compound	symmetry	theory	bulk modulus B0 [GPa]
Zn2InGaAl2O8	C2/m, no. 12	MACE-MPA-0+D3(BJ) (machine-learned potential)	175